Computed values

Calculations on a sheet of W3MoS8 with DFT (PBEsol) yield a calculated bandgap of 1.85 eV.
Calculations on orthorhombic InGaPBi in Pmm2 with DFT (PBE) yield a calculated bandgap of 0.00 eV.
Calculations on wurtzite SiGe in P6_3mc with GW (G₀W₀@PBEsol) yield a calculated bandgap of 0.88 eV. When Si0.5Ge0.5 (alloy, amorphous) is measured, the optical gap is 1.43 eV (film, hydrogenated a-Si,Ge:H, about 50 at.% Ge, magnetron sputtered, Tauc plot).
With PBE0, we obtain for Pb3HfTi2O9 in P4/mmm a calculated bandgap of 3.61 eV.
Calculations on tetragonal BiScO3 in P4mm (under 5 GPa pressure) with AM05 yield a calculated bandgap of 1.35 eV.
With r2SCAN meta-GGA, we obtain for cubic GaS in Fm-3m (with the lattice vectors of GaSe) a calculated bandgap of 0.00 eV. Experiment gives unstrained GaS (phase not stated) a band gap of 2.5 eV (indirect, bulk).
Calculations on a two-dimensional (2D) nanosheet of ReMoS2Se2 (in-plane strain: +1%, biaxial) with DFT-LDA yield a calculated bandgap of 0.00 eV.
With GW (G₀W₀@PBE), we obtain for monoclinic BaSrTi2O6 in Cm a calculated bandgap of 3.95 eV. When Ba0.5Sr0.5TiO3 (alloy, Pm-3m) is measured, the optical gap is 3.96 eV (film).